{"formula": "Nb2SbO6F(112)", "sg": "Imma", "xc": "DFT (r2SCAN)", "remark": "perhaps lowered by a distortion", "surface energy γ [J m-2]": 0.23}
{"formula": "K2S3O6(012)", "sg": "Pnma", "xc": "DFT (r2SCAN)", "surface energy γ [J m-2]": 0.21}
{"formula": "SbAsTeSe2", "sg": "R3m", "xc": "hybrid DFT (HSE06)", "calculated energy gap [eV]": 0.70}
{"formula": "Ba2CuIrO6", "sg": "I4/m", "xc": "DFT (r2SCAN)", "crystal density [g/cm^3]": 7.81, "energy relative to the most stable decomposition products [meV atom⁻¹]": 14, "cohesive energy per atom [eV atom⁻¹]": 5.01}
{"formula": "H2S3", "sg": "Fdd2", "xc": "r2SCAN+D4", "volume per atom [Å^3/atom]": 18.8}
{"formula": "CdFe(SO4)2", "sg": "C2/m", "xc": "r2SCAN+U", "total magnetic moment per atom [μB/atom]": 0.00}
{"formula": "CuGaCr4Se8", "sg": "F-43m", "xc": "DFT (r2SCAN)", "enthalpy of formation [eV atom⁻¹]": -0.79}
{"formula": "TiSe", "sg": "Pnma", "xc": "r2SCAN+rVV10", "G-modulus [GPa]": 71, "Young's modulus [GPa]": 175}
{"formula": "SiI2Cl", "sg": "C2/m", "xc": "DFT (r2SCAN)", "G-modulus [GPa]": 2, "Young's modulus [GPa]": 6}
{"formula": "GdNi3Al9", "sg": "R32", "xc": "DFT (r2SCAN)", "fully quasi-harmonic mean linear thermal expansivity at T = 300 K computed with r2SCAN [10⁻⁶/K]": 10.3, "r²SCAN fraction of the positive part of CTE(300 K) compensated by modes with γi < 0 [%]": 0.00}
{"formula": "MnNi6As", "sg": "Fm-3m", "xc": "DFT (r2SCAN)", "crystal density [g/cm^3]": 8.93, "energy relative to the most stable decomposition products [meV atom⁻¹]": 53, "cohesive energy per atom [eV atom⁻¹]": 4.38, "N(EF) [per eV per atom]": 0.55}
{"formula": "YAgO2", "sg": "R-3m", "xc": "DFT (r2SCAN)", "K0 [GPa]": 116}